Simulation summary

Task: estimate the r²SCAN+rVV10 result for a C atom (in a molecule with no bond to the surface; bonded to 3 H and Si; one of 3 alike) of intact adsorbed SiMe3(NMe2) on (OH + H)/Si(100)-(2×1) (one pair per dimer, all OH on one side of the row) (coverage 0.85 × 10¹⁴ cm⁻²).
Answer: d(C–H) 1.09 Å, d(C–Si) 1.86 Å and z coordinate relative to the highest non-hydrogen atom of the slab without adsorbate 2.8 Å

Task: estimate the HSE06-D3//r²SCAN+rVV10 result for AlMe3 adsorbed on bare monoclinic HfO2(001) (undissociated, 0.95 molecules/nm²) (remark: not checked against measurements; the surface is metastable, as it has a lower form; at best metastable, as a reacted form is lower in r2SCAN+rVV10).
Answer: E<sub>ads</sub> (vs. ½ Al2Me6) -1.98 eV

Q: What does r²SCAN with semicore states give for an O atom (bonded to 2 In and 1 Ga at 1.82 to 2.11 Å) in a-InGaZnO<sub>4</sub> (defect-free, melt-quenched sample 7) (remark: such values missed their lab check; a learned potential made the glass)?
A: The ¹⁷O QCC (C_Q) is 5.86 MHz.

Task: estimate the r2SCAN result for a Hf atom (bonded to 6 O at 2.00 to 2.25 Å; bonded to the added O; 2.9 Å into the amorphous HfO2 from the electrode's outer plane) at interstitial O (2.0 Å into the amorphous HfO2 from the electrode's outer plane) in a stack of amorphous HfO2 and amorphous SiO2 between TiN(001) electrodes with 1.7 more O per nm² (remark: one small model of the interface; includes a wider rearrangement of the stack; atoms move off their sites).
Answer: Bader atomic charge Q<sub>B</sub>(Hf) in the electronic ground state 2.72 e and electron accumulation on the atom upon its core ionization, counted over bands within approx. 1 eV of the Fermi level 0.40

Q: What does PBEsol give for non-polar orthorhombic (Pbcn) HfO2 with Lu on 3.12% of the cation sites and Ta on 3.12% of the cation sites (stress-free, one quasi-random Hf30LuTaO64 cell) (remark: not checked against measurements)?
A: The energy above the polar orthorhombic phase (Pca2_1) is 59.0 meV per formula unit.

Task: estimate the transition-state theory on rev-vdW-DF2//r²SCAN+rVV10 result for (2,4-dimethylpentadienyl)(ethylcyclopentadienyl)ruthenium adsorbed on a full inhibitor layer of acetic acid (bound by AcOH + OH* → C2H3O2* + H2O; 0.7 per nm²) on methylated amorphous SiO<sub>2</sub> with 2.8 × 10¹⁴ Si-CH<sub>3</sub>/cm² and 1.4 × 10¹⁴ OH/cm² (SiOCH model) (1.45 nm² surface unit cell, gas-phase pressure of 10 Pa) (remark: not checked against measurements; one patch of a glass that a learned potential made; the slab may have a lower form; with estimated vibrations).
Answer: log10 of the equilibrium fractional coverage of the molecular (non-dissociated) precursor state at 250 °C, ignoring its reactions -9.8

Q: What does HISS give for an O vacancy with added H and F near the a-SiO<sub>2</sub>/a-InGaZnO<sub>4</sub> interface (d<sub>int</sub> = 1.3 Å (in a-InGaZnO<sub>4</sub>, from interface #1)) (remark: one site in one model; not checked against measurements)?
A: The binding energy (positive if bound) relative to a free H atom and a free F atom (Fermi level at the CBM of amorphous InGaZnO4) is 7.69 eV.

Q: What does rev-vdW-DF2 give for Rh(acac)(CO) adsorbed on Al/Rh-terminated RhAl(110) (acac: acetylacetonate)?
A: The net Bader charge of the adsorbate is -1.54 e, the ΔΦ upon adsorption (1 adsorbate per 1.77 nm²) is -0.48 eV and the upper end of the adsorbate's harmonic vibrational spectrum is 3065 1/cm.